Q: What does r2SCAN+rVV10 with HSE06 band edges give for a film of Ag(001) on Si3N4(0001) (β-silicon nitride type)?
A: The Schottky barrier height for electrons is 3.84 eV.

Q: What does r2SCAN+rVV10 with HSE06 band edges give for a film of Y2BiO2(101) [I4/mmm] on Y2O3(110) [Ia-3] (remark: this method failed a lab check: a barrier's change between two metals on one substrate)?
A: The Schottky barrier height for electrons is 1.94 eV and the Schottky barrier height for holes is 3.73 eV.

Task: estimate the r2SCAN with HSE06 band edges result for a Zr3Cu4Si2/SiGe(110) Schottky contact (remark: this method failed its lab check).
Answer: Schottky barrier height for electrons 0.37 eV and Schottky barrier height for holes 0.66 eV

Q: What does HSE06 give for interfacial indium impurity on silicon lattice sites, NiSi(100) on Si(111) (1.3·10¹⁴ at./cm²) (remark: an idealized interface; the same calculation in r2SCAN failed its lab check)?
A: The electron SBH is 0.48 eV and the p-type SBH is 0.67 eV.